With scalar-relativistic CCSD(T), we obtain for an isolated pair of neutral V and Ge atoms (lowest electronic state found, relative to the separate atoms) (remark: not checked against measurements) an interaction energy (1.4 Å apart) of 16.11 eV, an interaction energy (1.5 Å apart) of 9.709 eV, an interaction energy (1.6 Å apart) of 5.499 eV, an interaction energy (1.8 Å apart) of 0.988 eV and an interaction energy (2 Å apart) of -0.720 eV.
With scalar-relativistic PBE0, we obtain for an isolated pair of neutral V and Pd atoms (lowest electronic state found, relative to the separate atoms) (remark: not checked against measurements) an interaction energy (0.25 Å apart) of 10798.4 eV, an interaction energy (0.3 Å apart) of 7046.6 eV, an interaction energy (0.35 Å apart) of 4725.2 eV, an interaction energy (0.4 Å apart) of 3300.6 eV, an interaction energy (0.45 Å apart) of 2371.9 eV and an interaction energy (0.5 Å apart) of 1748.6 eV.
Calculations on the Ir + Hg system (two neutral atoms in free space) (lowest state found, E(AB) − E(A) − E(B)) with scalar-relativistic Hartree-Fock (remark: not checked against measurements) yield an interaction energy (0.45 Å apart) of 8075.9 eV, an interaction energy (0.5 Å apart) of 5594.9 eV, an interaction energy (0.6 Å apart) of 2893.9 eV, an interaction energy (0.7 Å apart) of 1615.6 eV, an interaction energy (0.8 Å apart) of 941.6 eV and an interaction energy (0.9 Å apart) of 567.0 eV.
Calculations on an isolated pair of neutral He and Hg atoms (lowest electronic state found, relative to the separate atoms) with scalar-relativistic PBE0 (remark: not checked against measurements) yield an interaction energy (0.8 Å apart) of 59.85 eV, an interaction energy (0.9 Å apart) of 38.74 eV, an interaction energy (1 Å apart) of 25.60 eV, an interaction energy (1.1 Å apart) of 17.22 eV, an interaction energy (1.2 Å apart) of 11.80 eV and an interaction energy (1.3 Å apart) of 8.242 eV.
With scalar-relativistic CCSD(T), we obtain for the Li + Sr system (two neutral atoms in free space) (lowest state found, E(AB) − E(A) − E(B)) (remark: not checked against measurements; less sure, as one determinant describes the pair poorly) an interaction energy (1.3 Å apart) of 13.20 eV, an interaction energy (1.4 Å apart) of 9.699 eV, an interaction energy (1.5 Å apart) of 7.317 eV and an interaction energy (1.6 Å apart) of 5.675 eV.
With scalar-relativistic Hartree-Fock, we obtain for an isolated pair of neutral S and Hf atoms (lowest electronic state found, relative to the separate atoms) (remark: not checked against measurements; lacks spin-orbit coupling, which matters here) an interaction energy (0.9 Å apart) of 202.1 eV, an interaction energy (1 Å apart) of 128.2 eV, an interaction energy (1.1 Å apart) of 82.57 eV, an interaction energy (1.2 Å apart) of 54.07 eV, an interaction energy (1.3 Å apart) of 35.86 eV and an interaction energy (1.4 Å apart) of 22.88 eV.
With scalar-relativistic PBE0, we obtain for an isolated pair of neutral He and Re atoms (lowest electronic state found, relative to the separate atoms) (remark: not checked against measurements; lacks spin-orbit coupling, which matters here) an interaction energy (0.6 Å apart) of 143.0 eV, an interaction energy (0.7 Å apart) of 84.37 eV, an interaction energy (0.8 Å apart) of 51.59 eV, an interaction energy (0.9 Å apart) of 32.22 eV, an interaction energy (1 Å apart) of 20.41 eV and an interaction energy (1.1 Å apart) of 12.98 eV.
With scalar-relativistic PBE0, we obtain for the Cu + Ba system (two neutral atoms in free space) (lowest state found, E(AB) − E(A) − E(B)) (remark: not checked against measurements) an interaction energy (2.2 Å apart) of -0.149 eV and an interaction energy (2.4 Å apart) of -0.964 eV.
Calculations on the N + Ni system (two neutral atoms in free space) (lowest state found, E(AB) − E(A) − E(B)) with scalar-relativistic PBE0 (remark: not checked against measurements) yield an interaction energy (0.125 Å apart) of 9501.0 eV, an interaction energy (0.15 Å apart) of 6875.4 eV, an interaction energy (0.2 Å apart) of 3896.6 eV, an interaction energy (0.25 Å apart) of 2401.1 eV, an interaction energy (0.3 Å apart) of 1587.1 eV and an interaction energy (0.35 Å apart) of 1104.7 eV.
With scalar-relativistic r2SCAN, we obtain for the Li + Mg system (two neutral atoms in free space) (lowest state found, E(AB) − E(A) − E(B)) (remark: not checked against measurements) an interaction energy (0.6 Å apart) of 85.66 eV, an interaction energy (0.7 Å apart) of 52.60 eV, an interaction energy (0.8 Å apart) of 33.52 eV, an interaction energy (0.9 Å apart) of 22.35 eV, an interaction energy (1 Å apart) of 15.65 eV and an interaction energy (1.1 Å apart) of 11.47 eV.
Calculations on the Ca + Tl system (two neutral atoms in free space) (lowest state found, E(AB) − E(A) − E(B)) with scalar-relativistic ωB97M-V (remark: not checked against measurements; lacks spin-orbit coupling, which matters here) yield an interaction energy (1 Å apart) of 183.0 eV, an interaction energy (1.1 Å apart) of 122.6 eV, an interaction energy (1.2 Å apart) of 83.70 eV, an interaction energy (1.3 Å apart) of 57.97 eV, an interaction energy (1.4 Å apart) of 40.61 eV and an interaction energy (1.5 Å apart) of 28.69 eV.
With scalar-relativistic PBE0, we obtain for the Ag + Hg system (two neutral atoms in free space) (lowest state found, E(AB) − E(A) − E(B)) (remark: not checked against measurements) an interaction energy (1.5 Å apart) of 38.30 eV, an interaction energy (1.6 Å apart) of 24.85 eV, an interaction energy (1.8 Å apart) of 10.14 eV, an interaction energy (2 Å apart) of 3.830 eV, an interaction energy (2.2 Å apart) of 1.197 eV and an interaction energy (2.4 Å apart) of 0.163 eV.
Calculations on the Be + Se system (two neutral atoms in free space) (lowest state found, E(AB) − E(A) − E(B)) with scalar-relativistic MP2 (remark: not checked against measurements) yield an interaction energy (0.8 Å apart) of 67.76 eV, an interaction energy (0.9 Å apart) of 44.36 eV, an interaction energy (1 Å apart) of 29.07 eV, an interaction energy (1.1 Å apart) of 18.32 eV, an interaction energy (1.2 Å apart) of 10.64 eV and an interaction energy (1.3 Å apart) of 5.301 eV.
Calculations on the Sr + Pb system (two neutral atoms in free space) (lowest state found, E(AB) − E(A) − E(B)) with scalar-relativistic PBE0 (remark: not checked against measurements; lacks spin-orbit coupling, which matters here) yield an interaction energy (1.8 Å apart) of 14.37 eV, an interaction energy (2 Å apart) of 7.069 eV, an interaction energy (2.2 Å apart) of 3.335 eV, an interaction energy (2.4 Å apart) of 1.219 eV, an interaction energy (2.6 Å apart) of -0.196 eV and an interaction energy (2.8 Å apart) of -0.916 eV.
With scalar-relativistic Hartree-Fock, we obtain for the Rb + Ta system (two neutral atoms in free space) (lowest state found, E(AB) − E(A) − E(B)) (remark: not checked against measurements) an interaction energy (0.35 Å apart) of 9179.4 eV, an interaction energy (0.4 Å apart) of 6287.0 eV, an interaction energy (0.45 Å apart) of 4439.3 eV, an interaction energy (0.5 Å apart) of 3177.5 eV, an interaction energy (0.6 Å apart) of 1662.5 eV and an interaction energy (0.7 Å apart) of 939.6 eV.
With scalar-relativistic ωB97M-V, we obtain for the P + Zr system (two neutral atoms in free space) (lowest state found, E(AB) − E(A) − E(B)) (remark: not checked against measurements) an interaction energy (1.1 Å apart) of 72.64 eV, an interaction energy (1.2 Å apart) of 46.30 eV, an interaction energy (1.3 Å apart) of 29.48 eV, an interaction energy (1.4 Å apart) of 18.32 eV, an interaction energy (1.5 Å apart) of 10.48 eV and an interaction energy (1.6 Å apart) of 5.145 eV.
With scalar-relativistic r2SCAN, we obtain for the Be + Zn system (two neutral atoms in free space) (lowest state found, E(AB) − E(A) − E(B)) (remark: not checked against measurements) an interaction energy (2.4 Å apart) of -0.106 eV.
Calculations on the V + Ru system (two neutral atoms in free space) (lowest state found, E(AB) − E(A) − E(B)) with scalar-relativistic Hartree-Fock (remark: not checked against measurements) yield an interaction energy (1.2 Å apart) of 38.15 eV, an interaction energy (1.3 Å apart) of 23.00 eV, an interaction energy (1.4 Å apart) of 14.23 eV, an interaction energy (1.5 Å apart) of 9.440 eV, an interaction energy (1.6 Å apart) of 6.466 eV and an interaction energy (1.8 Å apart) of 3.242 eV.
Calculations on an isolated pair of neutral V and Ga atoms (lowest electronic state found, relative to the separate atoms) with scalar-relativistic r2SCAN (remark: not checked against measurements) yield an interaction energy (0.6 Å apart) of 640.9 eV, an interaction energy (0.7 Å apart) of 374.0 eV and an interaction energy (0.8 Å apart) of 232.5 eV.
With scalar-relativistic MP2, we obtain for the Be + Ca system (two neutral atoms in free space) (lowest state found, E(AB) − E(A) − E(B)) (remark: not checked against measurements) an interaction energy (0.07 Å apart) of 10275.3 eV, an interaction energy (0.1 Å apart) of 6096.2 eV, an interaction energy (0.125 Å apart) of 4302.4 eV, an interaction energy (0.15 Å apart) of 3199.5 eV, an interaction energy (0.2 Å apart) of 1949.4 eV and an interaction energy (0.25 Å apart) of 1268.3 eV.
With scalar-relativistic r2SCAN, we obtain for an isolated pair of neutral S and Zr atoms (lowest electronic state found, relative to the separate atoms) (remark: not checked against measurements; r2SCAN's free Zr atom has a configuration that isn't the lowest in CCSD(T)) an interaction energy (0.9 Å apart) of 180.8 eV, an interaction energy (1 Å apart) of 116.4 eV, an interaction energy (1.1 Å apart) of 74.28 eV, an interaction energy (1.2 Å apart) of 47.48 eV, an interaction energy (1.3 Å apart) of 30.13 eV and an interaction energy (1.4 Å apart) of 18.20 eV.
Calculations on an isolated pair of neutral Mo and Ta atoms (lowest electronic state found, relative to the separate atoms) with scalar-relativistic LDA (remark: not checked against measurements) yield an interaction energy (0.8 Å apart) of 597.5 eV, an interaction energy (0.9 Å apart) of 350.5 eV and an interaction energy (1 Å apart) of 206.2 eV.
With scalar-relativistic Hartree-Fock, we obtain for an isolated pair of neutral V and I atoms (lowest electronic state found, relative to the separate atoms) (remark: not checked against measurements) an interaction energy (0.3 Å apart) of 7822.2 eV, an interaction energy (0.35 Å apart) of 5289.6 eV, an interaction energy (0.4 Å apart) of 3724.8 eV, an interaction energy (0.45 Å apart) of 2711.0 eV, an interaction energy (0.5 Å apart) of 1997.2 eV and an interaction energy (0.6 Å apart) of 1096.5 eV.
Calculations on an isolated pair of neutral Ar and Kr atoms (lowest electronic state found, relative to the separate atoms) with scalar-relativistic Hartree-Fock (remark: the same calculation in r2SCAN missed its lab check on noble gases' repulsion below 80 eV) yield an interaction energy (3 Å apart) of 0.292 eV, an interaction energy (3.25 Å apart) of 0.126 eV and an interaction energy (3.5 Å apart) of 0.054 eV.